DFT results

Task: estimate the r2SCAN+rVV10 result for glassy silicon boron oxynitride (B/(Si+B) = 0.18, N/(N+O) = 0.31) (remark: a learned potential made the glass).
Answer: longitudinal acoustic velocity 7.09 km/s and v<sub>T</sub> 4.20 km/s